- Ge3SiO8 (C2/m), Si_Ge^{×} (site 2 of 2), 36-atom simulation cell, with respect to the elemental phases: r2SCAN+rVV10 (remark: doubtful: it includes the strain energy of another functional's geometry) ΔE_f -2.94 eV